Computed values

W diffusion along the Σ13 (31-40)[0001] symmetric tilt grain boundary in hcp Ru by RPBE (remark: the same calculation in r2SCAN missed its lab check) → segregation energy from its most stable site in bulk Ru (negative if bound) -0.30 eV